DFT results

Within r²SCAN, the (111) surface of Li4GeO4 [Cmcm] (ending in Li over O and 2 Li) is found to have a shift of the outer Li atoms toward the vacuum, relative to the slab midplane of -0.42 Å.

Within r²SCAN, a La6Ti3O5Se9(201) slab [C2/m, No. 12] (top layer half a plane of Se, then La) is found to have a work function of 3.2 eV.